Relaxed structures from a DFT study of Sn on Te's site in Bi3SbTe6 (R-3m)

They can include metastable forms and reference structures, such as a clean host or a free molecule. Learned potentials proposed many of the starting structures, and made any amorphous part.

A periodic cell (Bi18Sb6SnTe35, charge +4), relaxed in r2SCAN+rVV10:
60
Lattice="-4.3691 -2.5225 -10.4233 8.7383 5.045 -10.4233 0 -15.1351 0" pbc="T T T"
Te 4.387 -5.08 -20.757
Sb 4.36 -7.374 -18.987
Bi 4.346 -0.057 -18.875
Te 2.186 -13.866 -17.078
Te 2.256 -6.307 -17.088
Te 4.336 -2.485 -16.972
Te 4.378 -10.205 -16.893
Sn 4.374 2.394 -15.436
Te -0.011 -5.008 -14.295
Te 2.237 -8.802 -14.163
Te 6.513 -8.813 -14.154
Te 4.352 -5.084 -14.193
Te 2.137 -1.192 -14.156
Te 6.573 -1.218 -14.171
Te 0.039 -12.629 -14.131
Sb -0.045 -15.112 -12.513
Bi -2.236 -11.348 -12.474
Sb 4.432 -7.567 -12.537
Bi -0.005 -7.507 -12.539
Bi -2.117 -3.782 -12.474
Bi 2.145 -3.8 -12.487
Bi 6.57 -3.812 -12.503
Bi 4.364 -0.138 -12.373
Bi 2.056 -11.235 -12.288
Bi 6.645 -11.269 -12.239
Te 0.025 -10.091 -10.464
Te 8.688 -10.099 -10.474
Te 4.357 -2.456 -10.486
Te -2.204 -13.87 -10.4
Te 4.382 -10.032 -10.356
Te -2.179 -6.33 -10.431
Te 2.176 -6.267 -10.402
Te 6.537 -6.268 -10.437
Te -0.038 -2.523 -10.4
Te 6.55 1.259 -10.38
Te 2.179 -13.847 -10.339
Sb 4.182 -12.688 -8.558
Sb 0.143 -5.12 -8.618
Bi -0.07 -12.595 -8.307
Bi 2.185 -8.848 -8.28
Bi 6.514 -8.796 -8.347
Bi 4.4 -5.093 -8.293
Bi 2.142 -1.301 -8.308
Bi -2.123 -1.228 -8.261
Bi 6.506 -1.217 -8.281
Bi -2.232 -8.748 -8.223
Te 2.225 -11.399 -6.651
Te 0.032 -7.462 -6.656
Te 2.113 -3.848 -6.677
Te 4.312 0.099 -6.656
Te -2.289 -11.368 -6.639
Te 4.365 -7.552 -6.55
Te -2.191 -3.802 -6.635
Te 0.003 -15.115 -6.538
Te 0.011 -10.081 -3.86
Te 2.245 -13.809 -3.754
Te 2.114 -6.268 -3.765
Te -0.038 -2.552 -3.735
Sb -0.001 -4.963 -2.13
Bi 0.012 -12.512 -2.046

A periodic cell (Bi18Sb6SnTe35, charge +3, atomic moments summing to 0.6 μB), relaxed in r2SCAN+rVV10:
60
Lattice="-4.3691 -2.5225 -10.4233 8.7383 5.045 -10.4233 0 -15.1351 0" pbc="T T T"
Te 4.385 -5.073 -20.801
Sb 4.366 -7.425 -18.979
Bi 4.372 -0.049 -18.83
Te 2.281 -6.334 -17.087
Te 2.181 1.26 -17.083
Te 4.372 -10.096 -17.025
Te 4.375 -2.517 -17.001
Sn 4.355 2.503 -15.474
Te 0.001 -5.041 -14.271
Te 0.046 -12.669 -14.15
Te 6.492 -8.852 -14.156
Te 2.252 -8.837 -14.165
Te 4.358 -5.114 -14.193
Te 2.156 -1.195 -14.153
Te 6.579 -1.204 -14.166
Sb -0.023 -15.146 -12.502
Bi -2.204 -11.357 -12.482
Bi 0.002 -7.551 -12.512
Sb 4.419 -7.59 -12.527
Bi -2.129 -3.801 -12.478
Bi 2.171 -3.799 -12.485
Bi 6.571 -3.795 -12.508
Bi 2.149 -11.326 -12.376
Bi 4.372 -0.037 -12.388
Bi 6.61 3.812 -12.261
Te 0.063 -10.131 -10.477
Te 4.368 -2.444 -10.479
Te 8.696 5.02 -10.469
Te -2.198 -13.882 -10.413
Te 4.369 -10.065 -10.369
Te -2.168 -6.335 -10.44
Te 2.172 -6.284 -10.384
Te 6.542 -6.282 -10.439
Te -0.013 -2.533 -10.414
Te 6.575 1.243 -10.369
Te 2.165 1.249 -10.346
Sb 0.126 -5.123 -8.562
Sb 4.209 2.427 -8.536
Bi 6.515 -8.801 -8.4
Bi -0.05 -12.606 -8.323
Bi 2.186 -8.857 -8.297
Bi -2.192 -8.786 -8.302
Bi 4.403 -5.073 -8.309
Bi 2.168 -1.311 -8.324
Bi -2.133 -1.235 -8.326
Bi 6.529 -1.248 -8.296
Te -2.285 -11.375 -6.664
Te 2.246 -11.42 -6.656
Te 0.028 -7.471 -6.663
Te 2.114 -3.861 -6.667
Te 4.338 0.085 -6.651
Te 4.379 -7.565 -6.577
Te -2.18 -3.786 -6.609
Te 0.004 -0.002 -6.57
Te 0.009 -10.092 -3.846
Te 2.117 -6.285 -3.77
Te 2.247 1.297 -3.763
Te -0.046 -2.572 -3.734
Bi 0.013 -12.558 -2.055
Sb 0.005 -4.996 -2.103

A periodic cell (Bi18Sb6SnTe35, charge +3, atomic moments summing to 0.6 μB), relaxed in r2SCAN+rVV10:
60
Lattice="-4.3691 -2.5225 -10.4233 8.7383 5.045 -10.4233 0 -15.1351 0" pbc="T T T"
Te 4.367 -5.047 -20.814
Sb 4.33 -7.48 -18.905
Bi 4.285 -0.025 -18.789
Te 4.383 -9.963 -17.224
Te 2.108 -13.909 -17.054
Te 2.245 -6.361 -17.027
Te 4.319 -2.499 -16.933
Sn 6.347 -11.45 -15.474
Te -0.036 -5.027 -14.281
Te 4.354 -5.129 -14.194
Te 0.019 -12.655 -14.137
Te 2.232 -8.822 -14.083
Te 2.146 -1.205 -14.139
Te 6.57 -1.207 -14.083
Te 6.414 -8.77 -13.959
Bi -2.242 -11.33 -12.551
Sb -0.009 -15.129 -12.459
Bi -0.044 -7.508 -12.512
Bi 2.159 -3.825 -12.547
Bi 6.576 -3.833 -12.506
Bi -2.146 -3.763 -12.415
Bi 2.039 -11.294 -12.264
Sb 4.284 -7.508 -12.329
Bi 4.334 -0.143 -12.263
Bi 6.386 -11.426 -12.213
Te -2.194 -13.802 -10.439
Te -0.016 -10.092 -10.431
Te 8.67 -10.114 -10.43
Te -2.183 -6.309 -10.389
Te 2.164 -6.29 -10.388
Te 6.541 -6.283 -10.388
Te 0.041 -2.549 -10.439
Te 4.35 -2.52 -10.428
Te 2.137 -13.892 -10.346
Te 4.313 -10.046 -10.325
Te 6.55 1.216 -10.328
Bi -2.196 -16.387 -8.659
Sb 0.041 -5.101 -8.477
Bi 6.477 -8.873 -8.362
Bi -0.058 -12.566 -8.337
Sb 4.298 -12.642 -8.342
Bi 2.184 -1.32 -8.342
Bi -2.283 -8.771 -8.242
Bi 2.136 -8.82 -8.233
Bi 4.356 -5.136 -8.243
Bi 6.526 -1.287 -8.246
Te -2.08 -3.811 -6.798
Te -0.07 -15.165 -6.622
Te -2.279 -11.369 -6.636
Te 2.206 -11.395 -6.598
Te -0.033 -7.468 -6.6
Te 2.108 -3.839 -6.633
Te 4.33 0.059 -6.606
Te 4.353 -7.606 -6.509
Te -0.01 -10.109 -3.857
Te 2.09 -6.258 -3.78
Te 2.225 -13.841 -3.734
Te -0.035 -2.645 -3.541
Bi 0.03 -12.566 -1.993
Sb -0.008 -5.12 -1.916

A periodic cell (Bi18Sb6SnTe35, charge +2), relaxed in r2SCAN+rVV10:
60
Lattice="-4.3691 -2.5225 -10.4233 8.7383 5.045 -10.4233 0 -15.1351 0" pbc="T T T"
Te 4.358 -5.056 -20.75
Te 4.371 2.506 -20.835
Sb 4.357 -7.4 -18.927
Bi 4.409 -0.066 -18.712
Te 2.192 -13.83 -16.995
Te 4.357 -10.087 -17.009
Te 2.267 -6.328 -17.046
Te 4.416 -2.536 -16.973
Sn 4.269 -12.529 -15.33
Te 0.027 -5.068 -14.21
Te 4.356 -5.107 -14.151
Te 0.015 -12.669 -14.133
Te 2.256 -8.824 -14.14
Te 6.487 -8.845 -14.102
Te 2.172 -1.188 -14.093
Te 6.586 -1.199 -14.116
Bi 2.398 -11.431 -12.692
Bi -2.102 -3.799 -12.457
Bi 6.593 -3.81 -12.499
Bi -2.136 -11.352 -12.41
Bi 0.027 -7.586 -12.394
Sb 4.386 -7.565 -12.431
Bi 2.169 -3.821 -12.422
Sb -0.007 -0.017 -12.439
Bi 6.661 -11.256 -12.186
Bi 4.362 -0.135 -12.231
Te -2.2 -13.882 -10.367
Te 0.055 -10.12 -10.383
Te 4.346 -10.077 -10.38
Te -2.17 -6.302 -10.372
Te 2.187 -6.291 -10.377
Te 6.533 -6.288 -10.414
Te -0.006 -2.515 -10.393
Te 4.375 -2.488 -10.413
Te 2.179 -13.851 -10.325
Te 6.575 1.271 -10.306
Sb 4.208 -12.698 -8.49
Bi -2.102 -8.833 -8.406
Bi 6.498 -8.823 -8.393
Sb 0.026 -5.08 -8.42
Bi -0.058 -12.589 -8.293
Bi 2.161 -8.855 -8.307
Bi 2.165 -1.281 -8.301
Bi -2.117 -1.24 -8.252
Bi 4.367 -5.111 -8.238
Bi 6.579 -1.224 -8.244
Te -2.288 -11.373 -6.646
Te 2.226 -11.393 -6.625
Te 0.019 -7.469 -6.645
Te -2.117 -3.808 -6.579
Te 2.123 -3.836 -6.611
Te 4.339 0.1 -6.626
Te 0.009 -15.123 -6.512
Te 4.377 -7.588 -6.544
Te 0.039 -10.09 -3.795
Te 2.132 -6.282 -3.71
Te -0.033 -2.568 -3.695
Te 2.261 1.306 -3.719
Sb 0.016 -4.995 -2.068
Bi 0.006 -12.556 -2.001

A periodic cell (Bi18Sb6SnTe35, charge +2, atomic moments summing to 1.2 μB), relaxed in r2SCAN+rVV10:
60
Lattice="-4.3691 -2.5225 -10.4233 8.7383 5.045 -10.4233 0 -15.1351 0" pbc="T T T"
Te 4.384 -5.099 -20.753
Te 4.368 2.514 -20.832
Sb 4.374 -7.49 -18.852
Bi 4.382 -0.064 -18.735
Te 2.277 -6.334 -17.059
Te 4.404 -2.552 -16.983
Te 2.194 1.264 -16.971
Te 4.365 -10.112 -16.943
Sn 4.194 -12.707 -15.146
Te 0.031 -5.035 -14.206
Te 0.016 -12.661 -14.143
Te 2.236 -8.786 -14.148
Te 6.49 -8.834 -14.1
Te 4.365 -5.113 -14.128
Te 2.157 -1.227 -14.147
Te 6.622 -1.239 -14.148
Bi 2.266 -11.352 -12.586
Bi 4.416 0.064 -12.581
Sb 0 -0.007 -12.46
Bi -2.174 -11.349 -12.397
Sb 4.405 -7.574 -12.442
Bi -0.003 -7.55 -12.428
Bi -2.106 -3.805 -12.444
Bi 2.199 -3.778 -12.396
Bi 6.573 -3.8 -12.431
Bi 6.69 3.856 -12.168
Te -2.184 -13.901 -10.383
Te 0.076 -10.121 -10.425
Te 4.364 -10.083 -10.35
Te -2.184 -6.316 -10.387
Te 6.549 -6.307 -10.389
Te -0.018 -2.514 -10.384
Te 4.386 -2.442 -10.43
Te 2.149 -6.275 -10.333
Te 6.562 1.246 -10.349
Te 2.217 1.271 -10.342
Sb 4.206 2.424 -8.503
Bi -2.138 -8.834 -8.351
Sb 0.069 -5.085 -8.423
Bi 4.39 -5.006 -8.354
Bi -0.027 -12.607 -8.339
Bi 2.2 -8.836 -8.295
Bi 6.51 -8.794 -8.318
Bi 2.178 -1.293 -8.335
Bi 6.558 -1.253 -8.288
Bi -2.134 -1.235 -8.194
Te -2.255 -11.386 -6.635
Te 2.236 -11.413 -6.643
Te 0.029 -7.482 -6.637
Te 4.37 -7.528 -6.57
Te 2.12 -3.833 -6.635
Te 4.344 0.066 -6.638
Te -2.201 -3.781 -6.519
Te 0.026 0.014 -6.52
Te 0.026 -10.081 -3.785
Te 2.126 -6.283 -3.707
Te -0.031 -2.58 -3.676
Te 2.27 1.302 -3.727
Bi 0.025 -12.548 -2.024
Sb 0.018 -5.016 -2.02

A periodic cell (Bi18Sb6SnTe35, charge +1, atomic moments summing to 0.6 μB), relaxed in r2SCAN+rVV10:
60
Lattice="-4.3691 -2.5225 -10.4233 8.7383 5.045 -10.4233 0 -15.1351 0" pbc="T T T"
Te 4.334 -5.095 -20.783
Sb 4.342 -7.532 -18.823
Bi 4.368 -0.061 -18.707
Te 2.227 -6.337 -17.087
Te 4.369 -10.097 -16.989
Te 4.369 -2.555 -16.999
Te 2.28 -13.803 -16.856
Sn 4.175 -12.678 -14.909
Te -0.054 -12.659 -14.189
Te 2.203 -8.762 -14.195
Te 4.352 -5.135 -14.158
Te 0.015 -5.046 -14.229
Te 6.616 -1.271 -14.191
Te 2.132 -1.243 -14.182
Te 6.479 -8.844 -14.129
Bi 2.288 -11.358 -12.757
Bi 4.428 0.097 -12.708
Sb -0.023 -15.138 -12.501
Bi -2.121 -3.817 -12.463
Bi -2.189 -11.347 -12.407
Bi -0.02 -7.554 -12.434
Sb 4.37 -7.581 -12.436
Bi 2.2 -3.795 -12.423
Bi 6.55 -3.822 -12.448
Bi 6.693 3.846 -12.221
Te -2.21 -13.908 -10.412
Te 2.223 -13.846 -10.35
Te 0.002 -10.103 -10.406
Te 4.348 -10.112 -10.4
Te -2.231 -6.314 -10.403
Te 2.159 -6.307 -10.409
Te 6.529 -6.337 -10.415
Te -0.026 -2.522 -10.421
Te 4.362 -2.473 -10.435
Te 6.521 1.247 -10.388
Te 8.72 5.025 -10.437
Sb 4.185 -12.712 -8.535
Bi -0.047 -12.616 -8.385
Bi -2.15 -8.873 -8.412
Sb -0.002 -5.081 -8.416
Bi 4.341 -4.999 -8.417
Bi 2.172 -1.294 -8.385
Bi 2.182 -8.841 -8.349
Bi 6.503 -8.811 -8.299
Bi -2.138 -1.248 -8.252
Bi 6.548 -1.25 -8.326
Te -2.278 -11.407 -6.66
Te 2.198 -11.411 -6.681
Te 0.001 -7.511 -6.668
Te 2.091 -3.843 -6.671
Te 4.319 0.061 -6.672
Te 4.343 -7.541 -6.602
Te -2.128 -3.824 -6.613
Te 0.006 -0.005 -6.566
Te 0.004 -10.089 -3.801
Te 2.101 -6.284 -3.723
Te -0.028 -2.602 -3.699
Te 2.255 1.299 -3.746
Bi -0.011 -12.56 -2.041
Sb -0.004 -5.043 -2.016

A periodic cell (Bi18Sb6SnTe35, charge +1, atomic moments summing to 0.6 μB), relaxed in r2SCAN+rVV10:
60
Lattice="-4.3691 -2.5225 -10.4233 8.7383 5.045 -10.4233 0 -15.1351 0" pbc="T T T"
Te 4.362 -5.08 -20.768
Sb 4.373 -7.394 -18.867
Bi 4.386 -0.026 -18.743
Te 2.253 -6.295 -17.077
Te 2.195 -13.862 -17.021
Te 4.367 -10.101 -16.988
Te 4.396 -2.533 -17.004
Sn 4.342 -12.295 -14.985
Te -0.045 -12.686 -14.2
Te 2.22 -8.77 -14.174
Te 6.493 -8.811 -14.179
Te 4.356 -5.125 -14.175
Te -0.019 -5.047 -14.222
Te 2.157 -1.184 -14.128
Te 6.597 -1.214 -14.138
Bi 2.272 -11.404 -12.768
Bi 6.439 3.682 -12.744
Bi 2.158 -3.817 -12.478
Bi 6.579 -3.837 -12.512
Bi -2.18 -11.371 -12.442
Bi -0.008 -7.574 -12.407
Sb 4.376 -7.584 -12.398
Bi -2.142 -3.762 -12.431
Sb 0.025 0.004 -12.401
Bi 4.377 -0.165 -12.256
Te 4.366 -2.515 -10.454
Te -2.203 -13.877 -10.389
Te 2.215 -13.831 -10.373
Te 0.024 -10.112 -10.43
Te 4.392 -10.085 -10.432
Te -2.172 -6.306 -10.389
Te 2.178 -6.269 -10.399
Te 6.535 -6.278 -10.418
Te 0.007 -2.507 -10.409
Te 6.575 1.283 -10.389
Te 8.713 5.011 -10.402
Bi -0.038 -12.657 -8.354
Bi 2.21 -8.887 -8.419
Bi 6.533 -8.878 -8.423
Bi -2.104 -8.813 -8.408
Sb 0.018 -5.072 -8.358
Bi -2.258 -1.322 -8.383
Sb 4.345 2.51 -8.409
Bi 4.382 -5.132 -8.264
Bi 2.143 -1.225 -8.343
Bi 6.571 -1.172 -8.321
Te -2.24 -11.358 -6.66
Te 2.24 -11.401 -6.682
Te 0.039 -7.492 -6.666
Te 4.368 -7.616 -6.585
Te -2.167 -3.786 -6.56
Te 2.14 -3.816 -6.641
Te -0.023 -0.017 -6.6
Te 4.355 0.121 -6.644
Te 0.021 -10.136 -3.804
Te 0.043 -2.593 -3.769
Te 2.258 -13.829 -3.701
Te 2.12 -6.284 -3.723
Bi 0.001 -12.635 -1.985
Sb 0.006 -5.003 -2.047

A periodic cell (Bi18Sb6SnTe35), relaxed in r2SCAN+rVV10:
60
Lattice="-4.3691 -2.5225 -10.4233 8.7383 5.045 -10.4233 0 -15.1351 0" pbc="T T T"
Te 4.332 -5.064 -20.795
Te 4.365 2.51 -20.835
Sb 4.331 -7.575 -18.796
Bi 4.358 -0.073 -18.704
Te 2.226 -6.354 -17.068
Te 4.366 -10.039 -17.018
Te 4.372 -2.559 -16.989
Te 2.262 1.299 -16.849
Sn 4.239 2.435 -14.938
Te -0.037 -12.679 -14.153
Te 2.229 -8.793 -14.167
Te 0.022 -5.068 -14.191
Te 2.116 -1.272 -14.151
Te 6.607 -1.258 -14.16
Te 6.479 -8.839 -14.102
Te 4.348 -5.126 -14.122
Bi 2.343 -11.411 -12.735
Bi 4.397 0.153 -12.728
Sb -0.013 -0.014 -12.45
Bi -2.165 -11.345 -12.384
Bi 0 -7.575 -12.413
Sb 4.368 -7.576 -12.41
Bi -2.13 -3.83 -12.443
Bi 2.201 -3.781 -12.389
Bi 6.558 -3.797 -12.41
Bi 6.684 3.85 -12.198
Te -2.199 -13.911 -10.388
Te 0.016 -10.12 -10.37
Te 4.343 -10.134 -10.371
Te -2.223 -6.319 -10.388
Te 2.163 -6.338 -10.381
Te 6.532 -6.349 -10.383
Te -0.035 -2.53 -10.392
Te 4.358 -2.499 -10.381
Te 6.507 1.249 -10.371
Te 2.204 1.268 -10.329
Sb 4.193 2.419 -8.483
Bi -0.031 -12.616 -8.358
Bi -2.151 -8.9 -8.403
Sb -0.012 -5.087 -8.383
Bi 4.335 -4.99 -8.412
Bi 2.17 -1.292 -8.361
Bi 2.184 -8.832 -8.319
Bi 6.492 -8.811 -8.281
Bi 6.553 -1.269 -8.315
Bi -2.132 -1.24 -8.238
Te -2.282 -11.414 -6.638
Te 2.205 -11.413 -6.642
Te 4.348 -7.55 -6.573
Te -0.01 -7.521 -6.646
Te -2.125 -3.829 -6.604
Te 2.09 -3.849 -6.648
Te 4.327 0.039 -6.641
Te 0.005 -0.006 -6.531
Te 0.005 -10.069 -3.77
Te 2.109 -6.293 -3.7
Te -0.042 -2.6 -3.677
Te 2.253 1.292 -3.72
Bi -0.002 -12.553 -2.021
Sb -0.005 -5.058 -1.981

A periodic cell (Bi18Sb6SnTe35, atomic moments summing to 1.2 μB), relaxed in r2SCAN+rVV10:
60
Lattice="-4.3691 -2.5225 -10.4233 8.7383 5.045 -10.4233 0 -15.1351 0" pbc="T T T"
Te 4.353 -5.092 -20.78
Sb 4.352 -7.562 -18.767
Bi 4.347 -0.044 -18.728
Te 2.235 -6.33 -17.059
Te 4.366 -10.09 -16.973
Te 4.376 -2.549 -16.989
Te 2.251 1.29 -16.9
Sn 4.268 2.461 -14.724
Te -0.006 -12.664 -14.159
Te 2.206 -8.775 -14.173
Te -0.012 -5.038 -14.192
Te 6.615 -1.28 -14.173
Te 2.146 -1.246 -14.163
Te 6.481 -8.834 -14.134
Te 4.353 -5.136 -14.125
Bi 2.304 -11.357 -12.679
Bi 4.43 0.095 -12.676
Bi 6.481 3.734 -12.485
Bi -2.188 -11.36 -12.396
Bi -0.026 -7.554 -12.42
Sb 4.366 -7.589 -12.407
Bi -2.169 -3.798 -12.41
Bi 2.185 -3.793 -12.401
Bi 6.561 -3.825 -12.42
Sb 0.03 0.011 -12.43
Te -2.188 -13.906 -10.389
Te 0.014 -10.106 -10.399
Te 4.357 -10.11 -10.372
Te -2.216 -6.326 -10.388
Te 2.147 -6.307 -10.362
Te 6.529 -6.335 -10.387
Te -0.021 -2.521 -10.392
Te 4.37 -2.508 -10.402
Te 6.535 1.25 -10.373
Te 8.668 4.994 -10.416
Te 2.248 1.291 -10.332
Bi -0.004 -12.652 -8.379
Bi -2.148 -8.875 -8.379
Bi 4.354 -5 -8.38
Bi 2.158 -1.257 -8.38
Sb 4.31 2.481 -8.405
Bi 2.211 -8.854 -8.329
Bi 6.514 -8.838 -8.303
Sb 0.001 -5.074 -8.349
Bi -2.24 -1.303 -8.315
Bi 6.553 -1.235 -8.327
Te -2.247 -11.41 -6.642
Te 2.227 -11.419 -6.643
Te 4.355 -7.555 -6.569
Te 0.009 -7.522 -6.638
Te -2.177 -3.803 -6.557
Te 2.109 -3.822 -6.644
Te -0.027 -0.026 -6.603
Te 4.342 0.062 -6.642
Te 0.01 -10.123 -3.765
Te 2.101 -6.293 -3.699
Te -0.034 -2.596 -3.706
Te 2.257 1.297 -3.68
Bi 0 -12.608 -1.983
Sb -0.014 -5.049 -1.983

A periodic cell (Bi18Sb6SnTe35, charge +1, atomic moments summing to 0.6 μB), relaxed in r2SCAN+rVV10:
60
Lattice="-4.3691 -2.5225 -10.4233 8.7383 5.045 -10.4233 0 -15.1351 0" pbc="T T T"
Te 4.347 -5.091 -20.778
Sb 4.347 -7.553 -18.793
Bi 4.365 -0.076 -18.712
Te 2.232 -6.346 -17.064
Te 4.365 -10.083 -16.985
Te 4.375 -2.565 -16.989
Te 2.244 1.292 -16.883
Sn 4.136 2.384 -14.911
Te -0.035 -12.667 -14.162
Te 2.213 -8.768 -14.174
Te 0.019 -5.052 -14.201
Te 2.126 -1.273 -14.164
Te 6.625 -1.278 -14.175
Te 6.479 -8.832 -14.099
Te 4.354 -5.138 -14.129
Bi 2.295 -11.361 -12.729
Bi 4.421 0.089 -12.726
Sb -0.007 -0.01 -12.464
Bi -2.183 -11.342 -12.384
Bi -0.018 -7.563 -12.418
Sb 4.374 -7.577 -12.409
Bi -2.121 -3.823 -12.442
Bi 2.201 -3.8 -12.388
Bi 6.556 -3.815 -12.419
Bi 6.695 3.856 -12.194
Te -2.197 -13.908 -10.39
Te 0.021 -10.115 -10.394
Te 4.345 -10.119 -10.368
Te -2.221 -6.324 -10.388
Te 2.143 -6.315 -10.361
Te 6.53 -6.339 -10.388
Te -0.028 -2.527 -10.391
Te 4.363 -2.498 -10.4
Te 6.522 1.243 -10.366
Te 8.725 5.027 -10.41
Te 2.226 1.279 -10.329
Sb 4.196 2.416 -8.497
Bi -0.031 -12.622 -8.365
Bi -2.149 -8.886 -8.388
Sb 0.006 -5.085 -8.378
Bi 4.344 -4.998 -8.392
Bi 2.171 -1.294 -8.365
Bi 2.188 -8.842 -8.314
Bi 6.492 -8.807 -8.292
Bi 6.549 -1.262 -8.312
Bi -2.136 -1.242 -8.219
Te 2.21 -11.42 -6.653
Te -2.27 -11.415 -6.636
Te -0.001 -7.52 -6.641
Te 4.345 -7.548 -6.57
Te -2.163 -3.806 -6.568
Te 2.09 -3.842 -6.643
Te 4.329 0.045 -6.649
Te 0.014 -0.003 -6.534
Te 0.012 -10.085 -3.778
Te 2.103 -6.286 -3.702
Te -0.033 -2.596 -3.677
Te 2.266 1.3 -3.72
Bi 0.004 -12.553 -2.018
Sb -0.002 -5.045 -1.986

A periodic cell (Bi18Sb6SnTe35, charge +2), relaxed in r2SCAN+rVV10 with forces of up to 0.16 eV/Å left:
60
Lattice="-4.3691 -2.5225 -10.4233 8.7383 5.045 -10.4233 0 -15.1351 0" pbc="T T T"
Sb 4.34 -7.522 -18.918
Bi 4.336 -0.06 -18.854
Te 4.366 -10.038 -17.056
Te 2.266 -6.359 -17.101
Te 4.359 -2.526 -17.027
Te 2.216 1.236 -17.024
Sn 4.391 2.42 -15.393
Te 0.029 -5.03 -14.257
Te 2.258 -8.836 -14.162
Te 4.362 -5.103 -14.159
Te 2.151 -1.212 -14.166
Te 6.589 -1.183 -14.175
Te 0.045 -12.675 -14.141
Te 6.489 -8.82 -14.146
Bi 4.41 0.27 -12.712
Bi -2.225 -11.348 -12.478
Sb 4.42 -7.589 -12.52
Bi 0.004 -7.537 -12.531
Bi -2.113 -3.814 -12.464
Sb -0.009 -0.014 -12.488
Bi 2.212 -3.738 -12.446
Bi 6.543 -3.739 -12.437
Bi 2.083 -11.312 -12.293
Bi 6.666 3.81 -12.234
Te 0.052 -10.129 -10.483
Te 8.709 -10.095 -10.479
Te -2.188 -13.88 -10.429
Te -4.357 -10.114 -10.403
Te 4.377 -10.09 -10.366
Te -2.17 -6.336 -10.444
Te 2.156 -6.317 -10.358
Te 6.552 -6.307 -10.413
Te -0.019 -2.535 -10.405
Te 4.366 -2.488 -10.414
Te 2.21 1.233 -10.363
Te 6.543 1.222 -10.421
Sb 0.14 -5.154 -8.548
Sb 4.187 2.399 -8.525
Bi 4.397 -4.985 -8.433
Bi -2.15 -16.358 -8.318
Bi -0.047 -12.635 -8.34
Bi -2.234 -8.803 -8.297
Bi 2.227 -8.845 -8.284
Bi 6.501 -8.78 -8.344
Bi 2.168 -1.348 -8.33
Bi 6.508 -1.29 -8.346
Te -2.27 -11.389 -6.667
Te 2.242 -11.441 -6.662
Te 0.023 -7.498 -6.662
Te 2.113 -3.874 -6.671
Te 4.345 0.039 -6.654
Te 4.377 -7.545 -6.592
Te -2.209 -3.802 -6.628
Te -0.009 -0.017 -6.574
Te -0.016 -10.051 -3.83
Te 2.127 -6.287 -3.768
Te -0.035 -2.588 -3.72
Te 2.259 1.298 -3.747
Bi 0.025 -12.528 -2.066
Sb 0.009 -5.028 -2.063

A periodic cell (Bi18Sb6SnTe35, charge +2), relaxed in r2SCAN+rVV10 with forces of up to 0.11 eV/Å left:
60
Lattice="-4.3691 -2.5225 -10.4233 8.7383 5.045 -10.4233 0 -15.1351 0" pbc="T T T"
Te 4.37 -5.059 -20.81
Sb 4.361 -7.448 -18.942
Bi 4.382 -0.063 -18.814
Te 4.368 -10.047 -17.063
Te 2.286 -6.335 -17.098
Te 2.176 1.252 -17.082
Te 4.407 -2.531 -17.018
Sn 4.354 2.508 -15.494
Te 2.252 -8.878 -14.153
Te 6.481 -8.873 -14.16
Te 4.356 -5.101 -14.187
Te 0.01 -5.048 -14.242
Te 6.544 -1.18 -14.156
Te 0.051 -12.674 -14.143
Te 2.16 -1.185 -14.147
Bi -2.175 -11.358 -12.466
Bi 0.016 -7.574 -12.488
Sb 4.398 -7.596 -12.522
Bi -2.148 -3.805 -12.477
Bi 2.19 -3.771 -12.469
Bi 6.557 -3.768 -12.486
Sb -0.029 -0.017 -12.496
Bi 2.268 -11.425 -12.433
Bi 4.35 0.122 -12.448
Bi 6.584 3.798 -12.247
Te 0.091 -10.148 -10.458
Te 4.366 -2.414 -10.455
Te 8.714 5.028 -10.451
Te -2.197 -13.89 -10.413
Te 4.359 -10.075 -10.371
Te -2.174 -6.338 -10.435
Te 2.175 -6.3 -10.388
Te 6.535 -6.283 -10.433
Te -0.016 -2.529 -10.414
Te 2.145 1.234 -10.352
Te 6.563 1.241 -10.375
Sb 0.102 -5.115 -8.522
Sb 4.209 2.423 -8.492
Bi -2.154 -8.823 -8.367
Bi 6.508 -8.787 -8.388
Bi 4.393 -5.017 -8.374
Bi -2.142 -1.239 -8.355
Bi -0.051 -12.609 -8.324
Bi 2.191 -8.841 -8.307
Bi 2.164 -1.313 -8.322
Bi 6.546 -1.252 -8.307
Te -2.278 -11.376 -6.656
Te 0.024 -7.468 -6.675
Te 2.117 -3.86 -6.66
Te 2.237 -11.418 -6.642
Te 4.381 -7.528 -6.597
Te -2.148 -3.809 -6.639
Te -0.011 -0.009 -6.567
Te 4.341 0.074 -6.638
Te 0.004 -10.087 -3.819
Te 2.127 -6.297 -3.761
Te 2.222 1.282 -3.766
Te -0.073 -2.567 -3.735
Bi 0.002 -12.574 -2.054
Sb -0.011 -5.011 -2.099
